In3As2Sb [P-3m1], +2.4% uniaxial strain along [0001], other dimensions held / GGA-PBEsol / N(E) within ~0.2 eV of E_F 0.490 states/eV per atom / strain energy 3.611 meV atom⁻¹ / uniaxial stress (+ tensile, − compressive) 1.981 GPa
CuSbAs2 [I-42d], +3% biaxial strain in the (001) plane / WC / N(E) within ~0.2 eV of E_F 0.175 states/eV per atom
TiPdAu6 [C2/m], -2% uniaxial strain along [100] / GGA-PBEsol / N(E) within ~0.2 eV of E_F 0.573 states/eV per atom / strain energy 1.831 meV atom⁻¹ / uniaxial stress (+ tensile, − compressive) -1.809 GPa
Zr4MgN5 [I4/m] / GGA-PBEsol / N(E) within ~0.2 eV of E_F 0.224 states/eV per atom
MgLa3O [Pm-3m], +1% uniaxial strain along [001] / OFR2 / N(E) within ~0.2 eV of E_F 0.789 states/eV per atom
ordered Ta1.5Nb1.5Pt [Pmm2] / AM05 / N(E) within ~0.2 eV of E_F 1.186 states/eV per atom
Mn2TmGe2 [I4/mmm], +3% biaxial strain in (110), no Poisson relaxation / GGA-PBEsol (remark: doubtful) / N(E) within ~0.2 eV of E_F 2.374 states/eV per atom
Pb2Ru2LaSr [P4mm] / GGA-PBEsol (remark: doubtful: the average over energy may be far from the value at the Fermi level itself, and can even change the other way) / N(E) within ~0.2 eV of E_F 0.822 states/eV per atom
BiTi2As [R-3m], cell parameters taken from Zr2BiAs / GGA-PBEsol / N(E) within ~0.2 eV of E_F 0.801 states/eV per atom / mean Fermi velocity ⟨v_F⟩ 2.278 10⁵ m/s / Hill shear modulus 26.46 GPa / aggregate Young's modulus Y (VRH) 66.95 GPa / C11 82.75 GPa / C12 38.99 GPa
Nb3Hf2Te4 [Cm] / r²SCAN / N(E) within ~0.2 eV of E_F 0.399 states/eV per atom
Zn6NiIrBa2 [R-3m], uniaxially strained by +2% along [1-100] / BEEF-vdW / N(E) within ~0.2 eV of E_F 0.391 states/eV per atom
Bi3S4 [R-3m] / HSE06+D3(BJ) / N(E) within ~0.2 eV of E_F 0.299 states/eV per atom